First-principles data

SrNiCuAl in R3m; PBEsol; density of states within about 0.2 eV of the Fermi level: 0.546 states/eV per atom; mean Fermi velocity: 5.516 10⁵ m/s; shear modulus (Hill average): 30.36 GPa; Young's modulus (Hill average): 78.62 GPa; elastic constant C11: 148.2 GPa; elastic constant C12: 59.24 GPa
W4AlGe in I422; r²SCAN; density of states within about 0.2 eV of the Fermi level: 0.578 states/eV per atom
3R-NbSe2, -1.5% uniaxial strain along [11-20], other dimensions held; r2SCAN-L; density of states within about 0.2 eV of the Fermi level: 0.949 states/eV per atom; mean Fermi velocity: 2.249 10⁵ m/s
ZrO in Fm-3m, on the lattice of ZrC; LAK; density of states within about 0.2 eV of the Fermi level: 0.549 states/eV per atom; mean Fermi velocity: 6.666 10⁵ m/s
BaIn4Bi2 in C2/m; HSEsol+SOC; density of states within about 0.2 eV of the Fermi level: 0.449 states/eV per atom
LaPdPb2Si in I4mm; LDA; density of states within about 0.2 eV of the Fermi level: 0.278 states/eV per atom
Zr4InSiN2 in P-6m2; vdW-DF3-opt2; density of states within about 0.2 eV of the Fermi level: 0.416 states/eV per atom
Ga3AlN2As2 in R3m; r²SCAN; density of states within about 0.2 eV of the Fermi level: 0.108 states/eV per atom